Computed values

Within r2SCAN, PbGe(BO₃)₂(0001) surface [R-3] is found to have a surface energy γ of 0.47 J/m2.
Sc₂SbS(013) surface [Pnma] was studied in r2SCAN, where its vacuum work function equals 3.82 eV.
HfV₂O₆ [P4₂/mnm] was studied in r²SCAN+U, where its calculated lowest direct bandgap equals 0.91 eV and its calculated band gap in the presence of spin-orbit coupling equals 0.84 eV.
Zr4BN3 [Pm-3m] was studied in r2SCAN, where its superconducting gap variation across the Fermi surface (r2SCAN, SOC-corrected where applicable) equals 62 %, its r2SCAN London penetration depth λ_L in the clean limit, including any SOC correction equals 47 nm, its coherence length ξ of the defect-free superconductor from r2SCAN, with any correction for spin-orbit interaction equals 111 nm, its λ × mean-squared phonon energy from r2SCAN (SOC correction included, if any) equals 1065 meV² and its logarithmic average phonon frequency ω_log in r2SCAN, including any spin-orbit correction equals 31.1 meV.
Within r2SCAN, TaW₇ [Im-3m] is found to have a net magnetic moment μ of 0.00 μB/atom.
InIr₂O₆ [P2₁/m] was studied in r2SCAN, where its enthalpy of formation equals -1.06 eV/atom.
YCu₄P₂ [P4₂/mnm] was studied in r2SCAN, where its ρ equals 6.85 g/cc, its decomposition energy (negative if stable) equals -7 meV/atom, its cohesion energy equals 4.39 eV/atom and its electronic DOS g(E_F) equals 0.23 per eV per atom.
CuBSeS [Cc] (temperature: 600, bands: hse06, carriers: holes, doping: 19) was studied in perturbation theory (r²SCAN), where its electronic contribution to the dielectric constant as entered in AMSET equals 8.4.